First-principles data

Compound, Space group, Theory, Lowest optical phonon at the zone centre (negative if imaginary) [cm⁻¹]
Ti₆CN₅, P-6m2, PBEsol, 53.57